| crystal | space group | system | theory | remark | result | lab value |
|---|---|---|---|---|---|---|
| MnGaGe | #129 | vanadium-on-Ga substitution, 1 out of 8 | r2SCAN+rVV10 | doubtful | DOS near EF (about ±0.4 eV) 0.411 states/eV per atom; spin polarisation of the electronic states near the Fermi level -16.35 %; cell spin magnetic moment 23.45 Bohr magnetons; largest single-site spin moment (m_max) 3.461 Bohr magnetons | - |
| sulphotsumoite (Bi3Te2S) | - | Cr-on-Bi substitution (CrBi) (next to 3 Bi), 1 out of 18 | HSE06+D3(BJ) | doubtful: the moment doesn't fit the electron count, so bands are partly filled on this k-mesh | calculated energy separation between the highest filled and lowest empty states 0.000 eV; cell spin magnetic moment 3.497 Bohr magnetons; largest single-site spin moment (m_max) 3.925 Bohr magnetons | - |
| GaGe2Sb | #122 | - | WC | - | DOS near EF (about ±0.4 eV) 0.065 states/eV per atom | - |
| Mg5STe3Se | #8 | - | PET-MAD-S 1.6 (machine-learned potential) | - | bulk modulus B0 41 GPa | - |
| Ca2Pd3Bi | #166 | Sr-on-Ca substitution (SrCa), 25% Sr-doped | MS-B86bl | - | DOS near EF (about ±0.4 eV) 0.440 states/eV per atom | - |
| MoNiB2 | P21/m | neutral Ni vacancy, 32-atom cell, from the pure elements | BEEF-vdW | doubtful: it includes the strain energy of another functional's geometry | energy of formation 1.3 eV | - |
| SrCaAg2 | #51 | neutral vacancy on the Sr sublattice (VSr), 32-atom supercell, elemental reference states | PET-OMat-S (machine-learned potential) | - | energy of formation 1.8 eV | - |
| Ca2Ag3Ga4Al | #115 | neutral interstitial O (O_i), 30-atom supercell, elemental reference states | r2SCAN+rVV10 | doubtful: it includes the strain energy of another functional's geometry | energy of formation -3.4 eV | - |
| Ba3Sr | P-6m2 | (11-20) surface, 6.4 Å film | HSEsol | - | calculated E_gap 0.0 eV | - |
| BaSc4Al5 | #123 | (110) face, 9.8 Å thick film | hybrid DFT (HSE06) | - | WF 3.0 eV | - |
| ZnVO3 | #63 | - | DFT (r2SCAN) | - | average volume per atom 14 Å³ per atom | - |
| RbCrC2O6 | #148 | neutral vacancy on the C sublattice (VC), 40-site supercell | DFT (r2SCAN) | - | cell spin magnetic moment 8 Bohr magnetons; largest single-site spin moment (m_max) 2.591 Bohr magnetons | - |
| ScZr4N5 | I4/m | (110) surface, 5.1 Å film | hybrid DFT (HSE06) | - | DOS near EF (about ±0.2 eV) 0.248 states/eV per atom | - |
| Ir2RhGa6 | #164 | neutral Ga antisite on the Rh site (GaRh), 36-atom supercell, elemental reference states | DFT (LDA) | doubtful: it includes the strain energy of another functional's geometry | energy of formation 1.0 eV | - |
| Hf2Ti2Al3 | Cmmm | - | DFT (r2SCAN) | - | DOS near EF (about ±0.4 eV) 0.542 states/eV per atom | - |
| TaMn3 | #156 | neutral vacancy on the Ta sublattice (VTa) (next to 12 Mn and 4 Ta), 36-site supercell | r2SCAN+rVV10 | not the ground state; doubtful: the cells may be in different spin or electronic states, so their differences needn't come from the stated change | DOS near EF (about ±0.4 eV) 0.858 states/eV per atom; spin polarisation of the electronic states near the Fermi level -15.59 %; cell spin magnetic moment 30.74 Bohr magnetons | - |
| Na2UO3 | #12 | (010) face, 10.2 Å thick film | hybrid DFT (HSE06) | - | magnetic moment 0.3 μB/atom | - |
| MgLaYAl | F-43m | - | DFT-PBEsol | - | DOS near EF (about ±0.2 eV) 0.698 states/eV per atom; avg. Fermi velocity vF 2.741 10⁵ m/s; Voigt–Reuss–Hill shear modulus 31.88 GPa; E_Hill 79.09 GPa; elastic constant C11 70.85 GPa; elastic constant C12 40.77 GPa | - |
| LaMnSiN | P4/nmm | V substituting for Mn, 1 in 8 | PBEsol+DMFT | - | largest lasting magnetic moment of any d shell in the paramagnetic regime 2.745 Bohr magnetons; maximum equal-time d-shell moment 3.091 Bohr magnetons | - |
| rocksalt lead monoselenide | - | Ru-on-Pb substitution (RuPb), 1 out of 16 | DFT (r2SCAN) | - | calculated width of the largest electronic gap close to EF 0.491 eV; calculated energy separation between the highest filled and lowest empty states 0.112 eV | undoped PbSe (NaCl type, Fm-3m): band gap 0.26 eV (at L) |
| NbNi3 | #194 | (0001) face, 8.5 Å thick film | DFT (LDA) | doubtful: it includes the strain energy of another functional's geometry | surface energy γ 2.7 J/m2 | - |
| Ti8Ta | #139 | (110) face, 12.2 Å thick film | r2SCAN+D3(BJ) | - | surface energy γ 2.2 J/m2 | - |
| TlSnBr3 | #63 | - | DFT (LDA) | - | calculated width of the largest electronic gap close to EF 1.474 eV; calculated energy separation between the highest filled and lowest empty states 1.474 eV | - |
| Hf3Co2Ni2Si5 | #25 | neutral Si antisite on the Co site (SiCo) (next to 2 Hf and 6 Si), 24-atom supercell, elemental reference states | SevenNet-l3i5 (machine-learned potential) | - | energy of formation 1.5 eV | - |